{"formula": "substitutional Cu on the Hf site in amorphous Hf₄₁Si₁₁N₄₈", "case": "average over sites", "xc": "PBEsol on r2SCAN geometries", "remark": "not checked against measurements; a learned potential made the glass; some hops differ from the host atom's; only 2 sites gave a value; sites were chosen for an easy hop of the host's atom", "solute–vacancy binding energy for an adjacent Hf vacancy (positive = attraction) [eV]": -0.52, "Ea(vacancy hop) − Ea(Hf self-hop), from barrier difference minus vacancy binding [eV]": -0.80}